DD-PBE0 predicts that a hole-induced peroxide defect (self-trapped holes, net charge +2) in amorphous In-Ga-Zn oxide of atomic ratio In:Ga:Zn = 2:1:1 (remark: a learned potential made the glass; not checked against measurements, and a related check on crystals missed) has a standard deviation of the (+2/0) charge transition level across sites at the top of the valence band of 0.16 eV and a site-to-site spread (1σ) in the +2/0 transition level above Ev for sites at the top of the valence band of 0.11 eV.

HSE06 predicts that a peroxy linkage formed by self-trapped holes (charge state +2) in an amorphous oxide of Ga and Zn in the atomic ratio 1:5 (remark: a learned potential made the glass; not checked against measurements, and a related check on crystals missed) has a standard deviation of the (+2/0) charge transition level across sites at the top of the valence band of 0.13 eV and a site-to-site spread (1σ) in the +2/0 transition level above Ev for sites at the top of the valence band of 0.12 eV.